Calculated properties

Within HSE06 hybrid DFT, Bi2Sr2Ba2O (I4/mmm, No. 139) is found to have a theoretical least direct gap of 0.97 eV, a theoretical band gap with spin-orbit coupling of 0.37 eV and a theoretical least direct gap with spin-orbit coupling of 0.37 eV.
C6H24F2N12O10P2 (P1, No. 1) was studied in HSE06 hybrid DFT, where its theoretical least direct gap equals 6.34 eV and its theoretical band gap with spin-orbit coupling equals 6.30 eV.
MgAl2Se4 (I-4) was studied in HSE06 hybrid DFT, where its theoretical least direct gap equals 3.78 eV, its theoretical band gap with spin-orbit coupling equals 3.65 eV and its theoretical least direct gap with spin-orbit coupling equals 3.65 eV.
Within r2SCAN meta-GGA, BiNa7O6 (C2/m, No. 12) is found to have a theoretical least direct gap of 1.80 eV and a theoretical band gap with spin-orbit coupling of 1.78 eV.
Within HSE06 hybrid DFT, In2AgNaS4 (I-4, No. 82) is found to have a theoretical least direct gap of 2.22 eV and a theoretical band gap with spin-orbit coupling of 2.22 eV.
TiLiCsCl6 (P312, No. 149) was studied in HSE06 hybrid DFT, where its theoretical least direct gap equals 3.69 eV and its theoretical band gap with spin-orbit coupling equals 3.66 eV.
CrCaP2O7 (P-1, No. 2) was studied in HSE06 hybrid DFT, where its theoretical least direct gap equals 4.67 eV.
Within GW (G0W0 from r2SCAN), TiCaGeO5 (C2/c, No. 15) is found to have a theoretical least direct gap of 5.06 eV, a quasiparticle weight at valence top of 0.74, a quasiparticle weight at conduction bottom of 0.75, a theoretical band gap with spin-orbit coupling of 5.01 eV and a theoretical least direct gap with spin-orbit coupling of 5.06 eV.